CsC2O2 (#12), -2.4% uniaxial strain parallel to [010]; PBEsol; V/N 18.6 Å^3/atom
NbTi3B4 (#8); SevenNet-l3i5 (machine-learned potential); V/N 10.9 Å^3/atom
InLa3S (#221); SCAN; V/N 33.1 Å^3/atom
AgMo3 (#223); EAM (force field); V/N 16.6 Å^3/atom